First-principles data

compound & space group & system & functional & remark & result \\
\hline
Ta$_2$N & P$\bar{3}$1m & V in solid solution, Δμ$_i$ ≤ 0 and vacancy E$_f$ ≥ 0 as the only bounds on the rich limits, no limits from other compounds & PBEsol on r²SCAN geometries & the same calculation in r2SCAN missed its lab check & equilibrium activation energy Q for diffusion via Ta vacancies in the Ta-rich limit, measured from its lowest-energy site 6.16 eV; N-rich equilibrium activation enthalpy of diffusion via V_Ta, with its most stable site as the zero of energy 4.57 eV \\
Ta2C & P-3m1 & dissolved Ir, rich limits set by the pure elements or spontaneous vacancies, ignoring other compounds & DFT (r2SCAN) & this method missed its lab check; this route is in doubt & equilibrium activation energy Q for diffusion via Ta vacancies in the Ta-rich limit, measured from its lowest-energy site 7.65 eV; C-rich equilibrium activation enthalpy of diffusion via V_Ta, with its most stable site as the zero of energy 6.56 eV \\